First-principles data

Q: What does DFT-r2SCAN give for antipolar orthorhombic (Pbca) ZrO2 with Be on 3.12% of the cation sites and compensating vacancies on 1.56% of the O sites (stress-free, one quasi-random Zr31BeO63 cell) (remark: not checked against measurements)?
A: The relative energy (polar Pca2_1 phase = 0) is -6.9 meV per formula unit.

Q: What does DLPNO-CCSD(T)/CBS//B3LYP-D4 plus ωB97M-V/SMD solvation give for the Ge–H bond-breaking reaction of GeH3-H with water in the aqueous phase (direct pathway with no adduct intermediate, in pure water, 3 extra water molecules treated explicitly) (remark: this method missed its lab check; ωB97M-V's barriers for Ge and SiGe are far above those from measured etch rates)?
A: The Gibbs free energy barrier at 25 °C (largest rise from the reactants or any preceding minimum) is 208.4 kJ/mol and the log10 k (Eyring, per bond, k in s⁻¹, 25 °C, pure water) is -23.7.

Task: estimate the transition-state theory on HSE06-D3(BJ)//r2SCAN+rVV10 result for the reaction O-[C3H9Si]* + AlCl3 → O-AlCl2* + [C3H9Si]Cl at a full inhibitor layer of (dimethylamino)trimethylsilane (bound by SiMe3(NMe2) + H* → SiC3H9* + C2H7N; 2.8 per nm²), less one molecule per cell, on amorphous SiO2 film surface with an areal OH density of 4.1/nm² (cell footprint 1.45 nm², gas pressure set to 10 Pa) (remark: not checked against measurements; one patch of a glass that a learned potential made; the slab has a lower form; with estimated vibrations).
Answer: log10 of the net rate per site in s⁻¹ at 150 °C, for this reaction in the absence of competing ones -6.9, log10 of the net rate per site in s⁻¹ at 250 °C, for this reaction in the absence of competing ones -3.2 and log10 of the net rate per site in s⁻¹ at 350 °C, for this reaction in the absence of competing ones -1.8

Task: estimate the ωB97M-V/SMD//B3LYP-D4 result for OH⁻ attack on a GeF3-SnH3 cluster representing GeSn with Ge–Sn bond rupture in aqueous medium (plus 3 explicit H2O, etchant conc. 1 M, proceeding associatively) (remark: this method missed its lab check; no saddle was found, so a constrained structure stands in for it).
Answer: electronic energy of TS1 (Ge–O bond formation and H transfer) relative to the separated reactants -24.9 kJ/mol

Task: estimate the ωB97X-D3(BJ) result for the transition state of the gas-phase oxygen transfer Pt(CH3)2 + N2O → PtO(CH3)2 + N2 (reaction path with 2S+1 = 1).
Answer: length of the N-O bond being cleaved 1.56 Å, N-O Mayer bond order (breaking bond) 0.65, distance between the Pt and O atoms of the bond being made 1.96 Å and Mayer bond order of the incipient Pt···O bond 0.73

Task: estimate the DFT-HSE06 result for a Si dangling bond (backed by two N and one O) with added H near the interface of Si4O5N2 on Si(001) (z = 1.9 Å into amorphous Si4O5N2, with z = 0 at interface 1) (remark: one site in one model; shallow levels aren't counted; a lower structure may be missing).
Answer: charge state stable for all Fermi levels in the Si band gap 0.00 e

Q: What does r2SCAN + Boltzmann transport with a constant mean free path give for ZrNi2Si2 (I4/mmm) (r2SCAN structure) (remark: this method missed its lab check)?
A: The ordinary Hall coefficient R0 at 295 K in a weak field parallel to a (negative for electron-like carriers) is 0.996 ×10⁻¹⁰ m³/C, the low-field ordinary Hall coefficient RH at 295 K for B ∥ c is 0.179 ×10⁻¹⁰ m³/C and the ordinary Hall effect (OHE) coefficient averaged over orientations at 295 K (weak field, negative for electrons) is 0.724 ×10⁻¹⁰ m³/C.

Q: What does PBEsol ΔSCF on r2SCAN+rVV10 geometries give for an O atom (in ClMoO2; bonded to Mo) of the adsorbed product of the step MoO2Cl2 → MoO2Cl* + Cl* on clean Si(100)-p(2×2) surface with asymmetric dimers (adsorption density 0.85 nm⁻²) (remark: its lab check passed, but had no case like this; the product may have lower forms; less sure, as electrons probably drifted into a level that the hole pulls down)?
A: The O 1s core ionization energy (relative to the vacuum level of the surface with no adsorbate, calibrated using one experimental peak) is 535.79 eV.

Task: estimate the ωB97M-V/SMD//B3LYP-D4 result for the Ge-Ge bond-breaking step in germanium etching by aqueous F⁻ (cluster model GeH2(GeH3)-GeH3) (microsolvated by 3 additional H2O, c(etchant) = 1 mol/L, direct path without an adduct) (remark: this method missed its lab check; ωB97M-V's barriers for Ge and SiGe are far above those from measured etch rates).
Answer: gas-phase electronic energy component of the Gibbs free energy of activation at 25 °C 35.5 kJ/mol, implicit solvation contribution to the free energy barrier at 25 °C 79.3 kJ/mol, zero-point energy contribution to the Gibbs free energy of activation at 25 °C -8.6 kJ/mol, thermal enthalpy contribution to ΔG‡ at 25 °C 0.1 kJ/mol and -TΔS term in the Gibbs free energy barrier at 25 °C 53.0 kJ/mol

Q: What does DFT-r2SCAN give for an O atom (bonded to 3 In; 3.07 Å from the defect) (the lower in coupling of 2 such) at interstitial H (charge -1; as H on metal; nearest metals In at 1.9 Å, In at 2.0 Å, Ga at 3.0 Å, In at 3.1 Å and In at 3.4 Å) in In-Ga-O in the amorphous phase (In:Ga at. ratio 3:1) (remark: such values missed their lab check; a learned potential made the glass; usually not the lowest form at this charge; includes a lasting rearrangement of the glass)?
A: The ¹⁷O quadrupolar coupling constant C_Q is 4.77 MHz and the ηQ is 0.29.

Q: What does PBEsol on r2SCAN+rVV10 geometries give for rutile-type TiO2 ((101) film at +1% biaxial strain, space group P1, the ideal rutile cell's axes) (remark: not checked against measurements; its symmetry isn't settled)?
A: The average BEC of Ti along a is 6.10 e, the mean Ti BEC along b is 6.14 e, the mean Z*cc(Ti) is 7.64 e, the average BEC of O along a is -3.05 e, the mean O BEC along b is -3.07 e and the mean Z*cc(O) is -3.82 e.

Task: estimate the r2SCAN+rVV10 result for the reaction Si-H + H2O → Si-OH + H2 of one molecule with one Si-H bond in amorphous Si40C44H60 (SiC:H, [H] = 42 at.%) (at one 1.49 Å bond picked for a low product, with the attacked Si bonded to 1 H and 3 C, and the leaving H to 1 Si, with the molecule beside it, before it reacts) (remark: the glass is a bond-switching model).
Answer: Bader charge on the attacked Si atom 2.74 e, atoms-in-molecules (AIM) net charge of the leaving hydrogen -0.67 e, Bader charge on the O atom of the molecule -1.25 e and Bader charge of the transferred hydrogen 0.60 e